Calculated properties

## TiNi6Ga in P4/mmm
PET-MAD-S 1.6 (machine-learned potential) results
volume: 11.2 Å³ per atom

## rhombohedral TiW$_2$Mo$_4$Al in No. 160, uniaxially strained by +1% along [0001]
r2SCAN results
volume: 15.7 Å³ per atom